1. intermetallic Co5Pd (space group P-3m1): r2SCAN meta-GGA volume per atom 11.6 A^3/atom
2. cesium chromium niobium chloride CsCrNbCl6 (space group Cc): r2SCAN+U+rVV10 max. atomic moment 3.34 Bohr magnetons, volume magnetization μ0M 0.00 T
3. MnV2O6 (manganese metavanadate) (space group P42/mnm): r2SCAN+U density 4.83 g/cm^3, energy above the lowest-energy combination of other phases 62 meV atom⁻¹
4. CsCrO3F (cesium fluorochromate) (space group Cc): DD-r2SCANH with spin-orbit coupling DD-r2SCANH minimum direct gap minus fundamental gap 0.00 eV
5. CdSiN2 (space group I-42d): HSE06 hybrid DFT calculated Eg 3.01 eV
6. silver copper zirconium fluoride AgCuZr2F11 (space group Cmmm): r2SCAN meta-GGA max. atomic moment 0.70 Bohr magnetons, volume magnetization μ0M 0.00 T, min(E_non-FM) − EFM -2 meV per magnetic atom
7. intermetallic TiMn4ZnGa2 (space group I41/amd): r2SCAN meta-GGA net magnetic moment μ 1.46 μB per atom
8. K2AgBS3 (space group C2/c): r2SCAN+rVV10 volume per atom 25.8 A^3/atom
9. TlBa2O3Br (space group P4/nmm): r2SCAN meta-GGA volume per atom 21.2 A^3/atom
10. Ti3W15In2 (space group P4/mmm): r2SCAN meta-GGA net magnetic moment μ 0.00 μB per atom
11. potassium antimonide KSb2 (space group C2/m): r2SCAN+rVV10 E_form -0.39 eV/atom
12. intermetallic Sc4Hf3Os9 (space group Pm-3m): r2SCAN meta-GGA E_form -0.47 eV/atom
13. NiBr2Cl2 (space group P-3m1): HSE06 hybrid DFT calculated Eg 0.99 eV
14. iridium indium iodide IrIn4I (space group P4/nbm): r2SCAN meta-GGA E_form -0.15 eV/atom
15. cesium niobium bromide Cs2NbBr6 (space group I4/mmm): r2SCAN+rVV10 volume per atom 34.1 A^3/atom
16. intermetallic RbKPd (space group F-43m): HSE06 hybrid DFT calculated direct band gap 1.09 eV
17. calcium rhodium antimonide CaRhSb (space group P213): r2SCAN meta-GGA E_form -0.76 eV/atom
18. CaEuO2 (space group R-3m): r2SCAN+rVV10 (remark: the magnetic order is undecided) max. atomic moment 6.62 Bohr magnetons, volume magnetization μ0M 0.00 T, Fermi-level spin polarization magnitude 0.0 %, min(E_non-FM) − EFM -1 meV per magnetic atom
19. uranium ruthenium silicide URuSi (space group Pnma), without spin polarization: r2SCAN meta-GGA shear modulus G 58.8 GPa, tensile modulus 160 GPa
20. silver indium tin sulfide AgInSn2S6 (space group I41/amd): r2SCAN meta-GGA density 4.68 g/cm^3, energy above the lowest-energy combination of other phases 10 meV atom⁻¹, E_coh per atom 3.48 eV/atom
21. intermetallic BaZnGa (space group P63/mmc): r2SCAN meta-GGA volume per atom 28.7 A^3/atom
22. RbCr2PS (space group I4mm): r2SCAN meta-GGA density 3.74 g/cm^3, energy above the lowest-energy combination of other phases 104 meV atom⁻¹, E_coh per atom 3.51 eV/atom, Fermi-level density of states 0.62 per eV per atom
23. lanthanum zinc arsenide LaZn2As2 (space group P-3m1): r2SCAN meta-GGA volume per atom 22.0 A^3/atom
24. magnesium ruthenium germanide MgRu2Ge (space group Fm-3m): r2SCAN meta-GGA E_form -0.16 eV/atom
25. Sc2MnCo (space group Fm-3m): r2SCAN meta-GGA max. atomic moment 3.87 Bohr magnetons, volume magnetization μ0M 0.67 T, Fermi-level spin polarization magnitude 72 %, min(E_non-FM) − EFM 63 meV per magnetic atom
26. intermetallic Mn2Au3 (space group I4/mmm): r2SCAN meta-GGA bulk modulus 127 GPa
27. CoSiSe (space group P21/c): r2SCAN meta-GGA E_form -0.30 eV/atom
28. TiTa2MoSe2 (space group P4mm): the learned potential PET-MAD, at its own relaxed structure and not DFT's V (MLIP-relaxed) 18.78 A^3/atom, MLIP formation energy of the MLIP-relaxed structure -0.706 eV/atom, ML-potential energy above competing phases at the potential's own optimised structure 77 meV atom⁻¹
29. EuSi(PO4)2 (space group P-4): r2SCAN+U, with Eu²⁺ and U = 5 eV position of the lowest unoccupied 4f level (r2SCAN+U) 12.8 eV, energy position of the topmost occupied 4f state from r²SCAN+U 2.3 eV
30. uranium aluminum carbide U2Al3C4 (space group P63/mmc): GGA-PBE density 8.58 g/cm^3, energy above the lowest-energy combination of other phases 5 meV atom⁻¹, E_coh per atom 6.21 eV/atom, Fermi-level density of states 1.07 per eV per atom
31. intermetallic NiRu3Rh2 (space group P-62m): GGA-PBEsol volume per atom 13.0 A^3/atom
32. iron vanadium tungsten oxide FeVWO7 (space group R3): r2SCAN+U volume per atom 17.6 A^3/atom